According to r2SCAN + spin-orbit coupling, holes in tetragonal BiF$_5$ [I4/m, #87] (remark: The holes are so heavy that they may hop rather than move in bands, which the calculation assumes) has a 300 K Seebeck coefficient when doped to 1e+18 carriers per cubic centimeter of 842 uV/K, a 300 K Seebeck coefficient when doped to 1e+19 carriers per cubic centimeter of 644 uV/K, a 300 K Seebeck coefficient when doped to 1e+20 carriers per cubic centimeter of 446 uV/K and a 300 K Seebeck coefficient when doped to 1e+21 carriers per cubic centimeter of 250 uV/K.
According to r2SCAN + spin-orbit coupling, electrons in monoclinic KSbP$_2$S$_6$ [P2$_1$, #4] has a 300 K Seebeck coefficient when doped to 1e+18 carriers per cubic centimeter of -648 uV/K, a 300 K Seebeck coefficient when doped to 1e+19 carriers per cubic centimeter of -450 uV/K, a 300 K Seebeck coefficient when doped to 1e+20 carriers per cubic centimeter of -255 uV/K and a 300 K Seebeck coefficient when doped to 1e+21 carriers per cubic centimeter of -82 uV/K.
According to r2SCAN + spin-orbit coupling, electrons in rhombohedral DyTlSe$_2$ [R$\bar{3}$m, #166] has a 300 K Seebeck coefficient when doped to 1e+18 carriers per cubic centimeter of -642 uV/K, a 300 K Seebeck coefficient when doped to 1e+19 carriers per cubic centimeter of -445 uV/K, a 300 K Seebeck coefficient when doped to 1e+20 carriers per cubic centimeter of -256 uV/K and a 300 K Seebeck coefficient when doped to 1e+21 carriers per cubic centimeter of -106 uV/K.
According to r2SCAN + spin-orbit coupling, electrons in tetragonal AlSr$_2$BaO$_4$F [I4/mcm, #140] has a 300 K Seebeck coefficient when doped to 1e+18 carriers per cubic centimeter of -572 uV/K, a 300 K Seebeck coefficient when doped to 1e+19 carriers per cubic centimeter of -375 uV/K, a 300 K Seebeck coefficient when doped to 1e+20 carriers per cubic centimeter of -188 uV/K and a 300 K Seebeck coefficient when doped to 1e+21 carriers per cubic centimeter of -61 uV/K.
At the r2SCAN + spin-orbit coupling level, electrons in cubic BaTiO3 [Pm-3m] shows a 300 K Seebeck coefficient when doped to 1e+18 carriers per cubic centimeter of -619 uV/K, a 300 K Seebeck coefficient when doped to 1e+19 carriers per cubic centimeter of -422 uV/K, a 300 K Seebeck coefficient when doped to 1e+20 carriers per cubic centimeter of -234 uV/K and a 300 K Seebeck coefficient when doped to 1e+21 carriers per cubic centimeter of -86 uV/K.
According to HSE06 + spin-orbit coupling, holes in trigonal Sc$_2$TeO$_6$ [P321, #150] (remark: The holes are so heavy that they may hop rather than move in bands, which the calculation assumes) has a 300 K Seebeck coefficient when doped to 1e+18 carriers per cubic centimeter of 752 uV/K, a 300 K Seebeck coefficient when doped to 1e+19 carriers per cubic centimeter of 554 uV/K, a 300 K Seebeck coefficient when doped to 1e+20 carriers per cubic centimeter of 357 uV/K and a 300 K Seebeck coefficient when doped to 1e+21 carriers per cubic centimeter of 167 uV/K.
At the r2SCAN + spin-orbit coupling level, electrons in tetragonal Cu$_2$CaP$_2$ [I4/mmm, #139] (remark: The undoped crystal's own electrons and holes change the coefficient by 10 μV/K or more up to 10²¹ per cm³ at 300 K, up to 10²¹ at 600 K and up to 10²¹ at 900 K, and the second set's often at heavier doping and lower temperature too. Those values hang on the overlap, and on giving electrons and holes the same relaxation time. r2SCAN can close a real gap) shows a 300 K Seebeck coefficient when doped to 1e+18 carriers per cubic centimeter of -10 uV/K, a 300 K Seebeck coefficient when doped to 1e+19 carriers per cubic centimeter of -10 uV/K, a 300 K Seebeck coefficient when doped to 1e+20 carriers per cubic centimeter of -11 uV/K and a 300 K Seebeck coefficient when doped to 1e+21 carriers per cubic centimeter of -17 uV/K.
At the r2SCAN + spin-orbit coupling level, holes in orthorhombic AlBa$_3$Sb$_3$ [Cmce, #64] (remark: The undoped crystal's own electrons and holes change the coefficient by 10 μV/K or more up to 10¹⁸ per cm³ at 600 K and up to 10¹⁹ at 900 K, and the second set's often at heavier doping and lower temperature too. Those values hang on the gap, and on giving electrons and holes the same relaxation time. r2SCAN usually makes a gap too narrow. HSE06 gives these bands a gap of 0.80 eV) shows a 300 K Seebeck coefficient when doped to 1e+18 carriers per cubic centimeter of 492 uV/K, a 300 K Seebeck coefficient when doped to 1e+19 carriers per cubic centimeter of 303 uV/K, a 300 K Seebeck coefficient when doped to 1e+20 carriers per cubic centimeter of 156 uV/K and a 300 K Seebeck coefficient when doped to 1e+21 carriers per cubic centimeter of 40 uV/K.